Calculated properties

tetragonal TiIrRhIn (space group I4̄m2, #119), point defect Sc_Ti, 1 in every 8 substituted by PBEsol → ΔE_sub -0.32 eV
orthorhombic W₄Mn₅Cr₃Ge₂Si₂ (space group Fmm2, #42) by HSE06 (remark: doubtful: it includes the strain energy of another functional's geometry) → ΔE_mix vs. P4/mmm W₂Mn₄GeSi and P4/mmm W₂Cr₄GeSi 113.6 meV per atom
tetragonal Nb₄N₅ (space group I4/m, #87), point defect C_N (5-fold site), 1 in every 20 substituted by HSE06 → electronic density of states near the Fermi level (within about 0.4 eV) 0.160 states/eV per atom
triclinic K₂Sb₂STe₂Se (space group P1, #1) by LDA (remark: doubtful: it includes the strain energy of another functional's geometry) → ΔE_mix vs. P1 K₂Sb₂SSe₃ and P1 K₂Sb₂STe₃ 14.48 meV per atom
orthorhombic InTaO₄ (space group Pnc2, #30), point defect Oᵢ×, 24-atom cell, chemical potentials of the pure elements by MACE-MPA-0 (machine-learned potential) → energy of formation 1.82 eV
monoclinic Ti₅Pt₃Ni₂Ge₅ (space group C2, #5), point defect In_Ge (site 1 of 3), 1 in every 10 substituted by SOGGA (remark: doubtful: it includes the strain energy of another functional's geometry) → ΔE_sub 1.61 eV
tetragonal Hf₂FeIr₂CoGa₂ (space group P4̄m2, #115) by OFR2 → electronic density of states near the Fermi level (within about 0.4 eV) 0.293 states/eV per atom, degree of spin polarisation around EF 16.20 %, highest spin moment of any atom 1.144 μB
trigonal CoAu₃Al₆ (space group P3m1, #156), point defect Cu_Au (next to 7 Al), 1 in every 12 substituted by HSE06 → electronic density of states near the Fermi level (within about 0.4 eV) 0.171 states/eV per atom
LaYS3 (space group P21/m), (100) surface, 15.6 Å film by r2SCAN → surface energy 0.59 J/m2
tetragonal Zr₂PdGa(110) surface (space group P4/mmm, #123), 10.7 Å thick film by WC → electronic density of states near the Fermi level (within about 0.2 eV) 0.879 states/eV per atom
MoMnAs, slab cut parallel to the (110) plane, slab thickness of about 8 Å, indexed in the ordered cell, Mn atoms nearest the surface replaced with Ti by PBEsol+DMFT → largest screened d-shell local moment in the paramagnetic phase 0.159 μB, largest instantaneous d-electron local moment 1.869 μB, quasiparticle mass enhancement factor m*/mb 1.167
In8Bi3P5 (space group C2) by PBEsol (remark: doubtful: the cell and its end members may not have kept one structure) → ΔE_mix vs. P42/mnm InBi and P42/mnm InP 72.45 meV per atom
hexagonal RuRh₃(0001) surface (space group P6₃/mmc, #194), 8.6 Å thick film by SG4 → electronic density of states near the Fermi level (within about 0.2 eV) 1.481 states/eV per atom
La2LuScO6 (space group P-6m2), Ti substituting for Lu, 1 in 4 by DD-PBE0 → calculated largest spacing between adjacent energy levels near the Fermi level 3.387 eV, calculated HOMO-LUMO energy gap ΔEHL 1.908 eV, total spin moment per cell 1 μB, highest spin moment of any atom 0.079 μB
HfTiAl4 (space group F-43m), Zn substituting for Al, 1 in 32 by LDA (remark: doubtful: it includes the strain energy of another functional's geometry) → ΔE_sub -0.39 eV
hexagonal Hf₃Pt₂Ag₃ (space group P6̄2m, #189) by r2SCAN → V/N 18.9 Å^3/atom